Computed values

| formula | case | theory | dipole moment [D] |
|---|---|---|---|
| gaseous NbI5 | name: niobium pentaiodide | ωB97M-V without VV10//ωB97X-D3(BJ) | 0.02 |